Simulation summary

Q: What does r2SCAN give for rhombohedral Ba12SrCa6 (R-3)?
A: The per-atom electron population of the occupied Ba(5p) states is 6.0 and the mean energy of the filled barium 5p states measured from the Fermi level is -14.65 eV.